Computed values

DFT (r2SCAN) gives calcium ferrite-type CaAl2O4 [Pnma] a volumetric mass density of 3.99 g/cm^3, an energy relative to competing phases of 31 meV per atom and a cohesive energy (E_coh) of 6.24 eV per atom. In experiments on CaAl2O4 (P21/c), the density is 2.98 g/cm³ (printed as relative density).
DFT (r2SCAN) predicts that CuZn5Ga intermetallic [C2/m, #12] (no spin) has a volumetric mass density of 7.50 g/cm^3, a cohesive energy (E_coh) of 1.99 eV per atom and a density of states at the Fermi level of 0.24 per eV per atom.
DFT (r2SCAN) predicts that titanium tungsten oxide (TiWO4) [C2/m, #12] has a volumetric mass density of 7.65 g/cm^3, a cohesive energy (E_coh) of 6.69 eV per atom and a density of states at the Fermi level of 0.298 per eV per atom.
r²SCAN+rVV10 predicts that KH2AsO4 [I4cm, #108] has a volumetric mass density of 2.78 g/cm^3, an energy relative to competing phases of 46 meV per atom and a cohesive energy (E_coh) of 3.97 eV per atom. Experimentally, KH2AsO4 (tetragonal, I-42d) has a density of 2.867 g/cm³.
r²SCAN+rVV10 predicts that Mn5As2Te2 [P-3m1] has a volumetric mass density of 6.05 g/cm^3, an energy relative to competing phases of 1 meV per atom and a cohesive energy (E_coh) of 3.63 eV per atom.
r²SCAN+U+rVV10 gives barium manganese oxide (BaMnO2) [Pna2_1, #33] a volumetric mass density of 5.22 g/cm^3.
r²SCAN+U predicts that Ba2GeMoO6 [Fm-3m] has a volumetric mass density of 6.99 g/cm^3.
r²SCAN+rVV10 predicts that sodium zinc sulfide (Na2ZnS2) [P-42m, #111] has a volumetric mass density of 2.59 g/cm^3, an energy relative to competing phases of 171 meV per atom and a cohesive energy (E_coh) of 3.03 eV per atom.
DFT (r2SCAN) predicts that sodium molybdenum fluoride (NaMoF4) [P-1, #2] has a volumetric mass density of 4.10 g/cm^3, an energy relative to competing phases of 8 meV per atom and a cohesive energy (E_coh) of 4.45 eV per atom.
DFT (r2SCAN) gives ordered W0.5Mo0.5O3 [P3, #143] a volumetric mass density of 5.22 g/cm^3, an energy relative to competing phases of 11 meV per atom and a cohesive energy (E_coh) of 6.01 eV per atom.
DFT (r2SCAN) gives calcium cobalt silicide (Ca2Co2Si) [Immm, #71] a volumetric mass density of 4.03 g/cm^3, an energy relative to competing phases of 163 meV per atom, a cohesive energy (E_coh) of 3.82 eV per atom and a density of states at the Fermi level of 0.41 per eV per atom.
r²SCAN+rVV10 predicts that rock-salt SnSe [Fm-3m] has a volumetric mass density of 6.13 g/cm^3, a cohesive energy (E_coh) of 3.52 eV per atom and a density of states at the Fermi level of 0.013 per eV per atom. When SnSe (Pnma) is measured, the density is 6.179 g/cm³ (273 K) and the cohesive energy is 619 kJ/mol, or 3.21 eV per atom (heats of formation).